First-principles data

Experimentally, Dy2O2S (P-3m1) has a density of 7.88 g/cm³ (X-ray).
Task: estimate the r²SCAN result for Dy2O2S (P-3m1).
Answer: mass density 7.91 g cm⁻³ and decomposition energy (negative if stable) -115 meV per atom

Task: estimate the r²SCAN result for Na$_3$Sr$_2$Th$_3$F$_{18}$ (I$\bar{4}$3m).
Answer: mass density 5.63 g cm⁻³, decomposition energy (negative if stable) 31 meV per atom and cohesive energy of the solid 5.56 eV atom⁻¹

Task: estimate the r²SCAN result for ZrMnAl (Imma).
Answer: mass density 5.51 g cm⁻³, decomposition energy (negative if stable) 26 meV per atom, cohesive energy of the solid 4.59 eV atom⁻¹ and DOS at the Fermi level 0.68 per eV per atom

Task: estimate the r²SCAN result for Li$_{11}$Zr$_{24}$N$_{36}$ (Pmmm).
Answer: mass density 5.45 g cm⁻³, cohesive energy of the solid 6.27 eV atom⁻¹ and DOS at the Fermi level 0.113 per eV per atom

Q: What does r²SCAN give for Ra$_7$Ba$_{25}$O$_{32}$ (R$\bar{3}$m)?
A: The mass density is 6.58 g cm⁻³, the decomposition energy (negative if stable) is 4 meV per atom and the cohesive energy of the solid is 5.08 eV atom⁻¹.

Task: estimate the r²SCAN result for TbAl2Si2 (P-3m1).
Answer: mass density 4.46 g cm⁻³, decomposition energy (negative if stable) -9 meV per atom and DOS at the Fermi level 0.31 per eV per atom

Q: What does r²SCAN give for Au$_2$GeP$_3$ (P2/c)?
A: The mass density is 8.01 g cm⁻³, the decomposition energy (negative if stable) is 32 meV per atom, the cohesive energy of the solid is 3.61 eV atom⁻¹ and the DOS at the Fermi level is 0.29 per eV per atom.

Task: estimate the r²SCAN result for Pb$_4$Mg$_2$Nb$_3$SbO$_{20}$ (Amm2).
Answer: mass density 7.05 g cm⁻³, decomposition energy (negative if stable) 77 meV per atom and cohesive energy of the solid 5.03 eV atom⁻¹

Q: What does r²SCAN give for Be$_2$TiN$_2$ (P6$_3$/mmc)?
A: The mass density is 4.13 g cm⁻³, the decomposition energy (negative if stable) is 86 meV per atom and the cohesive energy of the solid is 5.68 eV atom⁻¹.

Task: estimate the r²SCAN result for Ag$_8$Al$_7$TcF$_{32}$ (P$\bar{1}$).
Answer: mass density 4.87 g cm⁻³ and cohesive energy of the solid 4.55 eV atom⁻¹

Q: What does r²SCAN give for Tc$_6$C$_2$N (P$\bar{6}$2m)?
A: The mass density is 10.28 g cm⁻³, the decomposition energy (negative if stable) is -9 meV per atom, the cohesive energy of the solid is 6.53 eV atom⁻¹ and the DOS at the Fermi level is 0.29 per eV per atom.

Task: estimate the r²SCAN+rVV10 result for LaAcN2 (R-3m, no. 166).
Answer: mass density 8.30 g cm⁻³, decomposition energy (negative if stable) 18 meV per atom and cohesive energy of the solid 5.87 eV atom⁻¹

Experiment gives Ag3AuTe2 (I4132) a density of 9.214 g/cm³ (petzite, 298 K, X-ray density).
Task: estimate the r²SCAN+rVV10 result for petzite (Ag3AuTe2).
Answer: mass density 9.25 g cm⁻³, decomposition energy (negative if stable) 2 meV per atom and cohesive energy of the solid 3.13 eV atom⁻¹

Task: estimate the r²SCAN+U result for FeTaO4 (Pmma).
Answer: mass density 6.65 g cm⁻³

Q: What does r²SCAN give for TiTa2Nb2Ni14Te (P-4m2)?
A: The mass density is 9.72 g cm⁻³, the decomposition energy (negative if stable) is 47 meV per atom, the cohesive energy of the solid is 5.36 eV atom⁻¹ and the DOS at the Fermi level is 0.43 per eV per atom.

Task: estimate the PBEsol result for HfNb3O6 (R-3).
Answer: mass density 6.68 g cm⁻³ and decomposition energy (negative if stable) -6 meV per atom

Task: estimate the r²SCAN result for PdCu4AgAu6 (Pmmm).
Answer: mass density 14.96 g cm⁻³, decomposition energy (negative if stable) -1 meV per atom, cohesive energy of the solid 3.68 eV atom⁻¹ and DOS at the Fermi level 0.23 per eV per atom

Task: estimate the vdW-DF3-opt2 result for Li$_2$(NH$_3$)$_2$AsH (C2).
Answer: mass density 1.60 g cm⁻³ and decomposition energy (negative if stable) 35 meV per atom

Task: estimate the r²SCAN result for Ca$_2$MgRe$_3$ (P6$_3$/mmc).
Answer: mass density 9.46 g cm⁻³, decomposition energy (negative if stable) 264 meV per atom, cohesive energy of the solid 4.52 eV atom⁻¹ and DOS at the Fermi level 0.68 per eV per atom

Q: What does r²SCAN give for PtFeSc4CsTe2 (No. 123)?
A: The mass density is 5.55 g cm⁻³, the decomposition energy (negative if stable) is 80 meV per atom, the cohesive energy of the solid is 4.48 eV atom⁻¹ and the DOS at the Fermi level is 0.34 per eV per atom.

Q: What does PBEsol give for Al$_5$GeP$_4$ (R3m)?
A: The mass density is 2.62 g cm⁻³, the decomposition energy (negative if stable) is 61 meV per atom and the DOS at the Fermi level is 0.13 per eV per atom.

Task: estimate the r²SCAN result for HgW$_4$S$_8$ (Amm2).
Answer: mass density 5.94 g cm⁻³, decomposition energy (negative if stable) 27 meV per atom and cohesive energy of the solid 5.12 eV atom⁻¹

In experiments on CaO (Fm-3m), the density is 3.32 g/cm³ (theoretical density) and the cohesive energy is 258 kcal/mol (298 K).
Task: estimate the r²SCAN result for CaO (I4/m).
Answer: mass density 3.08 g cm⁻³, decomposition energy (negative if stable) 107 meV per atom and cohesive energy of the solid 5.57 eV atom⁻¹

Task: estimate the r²SCAN+rVV10 result for GaOF (Pna2$_1$) (no spin).
Answer: mass density 5.76 g cm⁻³ and cohesive energy of the solid 4.66 eV atom⁻¹